Calculated properties

InZr7N8 (space group Fm-3m, #225); r²SCAN; K0 251 GPa
La4In2N (space group I4/mmm); r²SCAN+rVV10; magnetization M 0.00 μB per atom
Ti3SnO8 (space group Cmmm); HSE06; calculated smallest direct gap 3.36 eV
Pb4SnTe5 (space group R-3m, #166); HSE06; calculated smallest direct gap 0.92 eV [expt.: Pb0.8Sn0.2Te (alloy, Fm-3m): band gap 0.21 eV (300 K, p-type, electrolyte contact, near-surface region, capacitance-voltage extrapolation)]